Simulation summary

Q: What does hybrid DFT (HSE06) give for AlNaSe$_{2}$ (space group No. 122) (+1.6% uniaxial strain along [110])?
A: The computed band gap is 3.67 eV.

Task: estimate the HSEsol result for TiZr$_{2}$S$_{2}$Se$_{4}$ (space group No. 156) (+2% biaxial strain in the (0001) plane).
Answer: computed band gap 0.76 eV

Task: estimate the WC result for Li$_{2}$GeTe$_{3}$ (space group No. 9).
Answer: computed band gap 0.54 eV

Task: estimate the DFT-PBEsol result for Mg2ZrTiO6 (space group R3) (+1.2% biaxial strain in the (11-20) plane).
Answer: computed band gap 3.45 eV

Task: estimate the DFT (r2SCAN) result for CdAl2O4 (space group Imma).
Answer: computed band gap 2.87 eV

Task: estimate the hybrid DFT (HSE06) result for Sc$_{2}$GaN$_{3}$ (space group No. 63).
Answer: computed band gap 2.22 eV

Task: estimate the PBEsol+SOC result for MnMoP2 (space group P63/mmc).
Answer: computed band gap 0.00 eV

Q: What does HSE03+SOC give for Rb2TeSeS4 (space group P1)?
A: The computed band gap is 1.83 eV.

Q: What does HSE06+D3(BJ) give for CdPI (space group No. 63)?
A: The computed band gap is 0.00 eV.

Q: What does r2SCAN+D3(BJ) give for bromine (space group No. 12) (at 4 GPa)?
A: The computed band gap is 0.00 eV.

Q: What does MN15-L give for Al$_{2}$CuIr (space group No. 67) (at 1.5 GPa)?
A: The computed band gap is 0.00 eV.

Q: What does hybrid DFT (HSE06) give for Pd$_{3}$Y$_{2}$Zn (space group No. 123) (-2% biaxial strain in the (001) plane)?
A: The computed band gap is 0.00 eV.